DFT results

| compound | symmetry | system | functional | remark | result |
|---|---|---|---|---|---|
| monoclinic Bi1 La1 O6 Sc1 Ti1 | Pm | at 4 GPa | DFT (PBEsol) | doubtful | density of states within about 0.2 eV of the Fermi level 0.043 states/eV per atom |
| 1T-SnSe<sub>2</sub> | P-3m1 | - | MACE-MPA-0+D3(BJ) (machine-learned potential) | - | shear modulus (Hill average) 15.97 GPa; Young's modulus (Hill average) 40.07 GPa; elastic constant C11 91.61 GPa; elastic constant C12 31.31 GPa; elastic constant C13 8.52 GPa; elastic constant C33 24.16 GPa |